First-principles data

The In impurity on the (111) surface of cubic Cu (space group No. 225) (substitutional In in the topmost Cu layer midway between close-packed steps (type B, triangular microfacet), In–In spacing 7.6 Å in the step direction, unreconstructed vicinal (332) with 11.7 Å terraces) was studied in DFT (PBEsol) (remark: converged only to about 0.04 eV), where its change in the work function from the clean surface's equals -0.05 eV.